Computed values

Compound & Space group & Case & Theory & Result \\
\hline
BaBPF$_{10}$ & P-62m & - & PBEsol & calculated lowest direct band-gap energy E$_{dir}$ 7.271 eV \\
TaNbN2 & Pmmn & at 2.5 GPa & PBE & unit-cell parameter a 3.088 Å; length of lattice vector b 4.354 Å; unit-cell parameter c 6.376 Å; ρ 11.69 g/cc; mean NN distance 2.192 Å; distance from niobium to the closest atom in its first coordination shell 2.194 Å \\
Ni2CuZn3 & P4/mmm & -2% biaxial strain in the (110) plane & AM05 & mean density of states in a window of roughly ±0.2 eV centred on E$_F$ 0.358 states/eV per atom \\
CaSrO$_4$ & I422 & uniaxial ε_[001] = +3%, ε$_⊥$ = 0 & r2SCAN & softest optical mode frequency at q = 0 (negative if unstable) 160.8 cm^-1 \\